Computed values

With PET-OMat-S (machine-learned potential), we obtain for CsAgRuBr5Cl (P1, no. 1) an atomic volume of 38 Å^3/atom.

Calculations on Si6CSn5 (C2, no. 5) with PBEsol yield a calculated band gap of 0.0 eV.